The (Si_Ga + Li_Ga) complex in β-gallium oxide (C2/m) (charge +1, spin 1, on the Ga site with 4 O at a mean 1.84 Å and the Ga site with 4 O at a mean 1.84 Å, about C1 symmetry, nucleus: Si with 4 O at 1.61 to 1.67 Å, part of the defect, 3.52 Å from the atom with the most spin) was studied in PBEsol on HSE06 geometries, where its ∫(ρ↑ − ρ↓) dV over the atom's Voronoi cell equals 0.000 electrons.